Calculated properties

- monoclinic K3O3PS in P2_1/m: HSE06 calculated band-gap energy 5.24 eV